## ordered BeSnP$_{1.5}$Sb$_{0.5}$ [C2, no. 5]
r²SCAN results
computed smallest direct gap: 0.803 eV

## Cd$_{2}$Pb$_{3}$Se$_{5}$ [R-3m, no. 166], fixed Pb$_{3}$Cd$_{2}$S$_{5}$ cell
HSE06 results
computed smallest direct gap: 0.955 eV

## andalusite (Al$_{2}$SiO$_{5}$)
GW (G0W0@HSE06) results
computed smallest direct gap: 8.196 eV
median energy of the optical transitions: 16.73 eV
experimental value: band gap = 9.2 eV (andalusite, 300 K, normal-incidence specular reflectance)

## ordered Ge$_{0.875}$Si$_{0.125}$ [P-4m2, no. 115], [100] axis strained by +2%, remaining dimensions unchanged
HSE03 results
computed smallest direct gap: 0.765 eV